Computed values

When Fe$_2$GaPdPtSi (P4mm, #99) is calculated with SCAN+rVV10, the density of states within about 0.4 eV of the Fermi energy is 0.541 states/eV per atom, the DOS spin polarization near E$_F$ is -59.26 % and the maximum site-projected spin moment is 2.570 Bohr magnetons. We ran r2SCAN+rVV10 on the (110) face of CrF$_8$Sc$_2$ (C2/m, #12) (thickness t = 10.2 Å) and found that its surface energy γ is 0.9 J/m². When Al$_{12}$Mo$_2$NbTi (I4/mmm, #139) is calculated with rev-vdW-DF2, the density of states within about 0.4 eV of the Fermi energy is 0.385 states/eV per atom. When a substitutional Al impurity at the In site (AlIn) in C$_3$In$_2$N$_3$Ti$_8$ (P$\bar{3}$m1, #164) (Al doping level: 25%) is calculated with r²SCAN, the density of states within about 0.4 eV of the Fermi energy is 0.328 states/eV per atom. When the (10$\bar{1}$0) face of Bi$_2$Sr$_6$Zn (P$\bar{6}$2m, #189) (thickness t = 22.9 Å) is calculated with MACE-MPA-0 (machine-learned potential), the surface energy γ is 0.3 J/m². We ran rev-vdW-DF2 on PtS$_3$TeZr (P3m1, #156) (remark: doubtful: it relaxed to a cell whose proportions differ from the given one's by over 8%) and found that its average volume per atom is 23 Å³ per atom. When a substitutional In impurity at the Sn site (InSn) in Cs$_2$S$_4$Sn$_2$Sr (C2/m, #12) (1/6 substitution) is calculated with r²SCAN, the energy of substitution is -0.1 eV. When BaVNiP2 (I-4m2) is calculated with r²SCAN, the ΔE$_f$ is -1.0 eV per atom.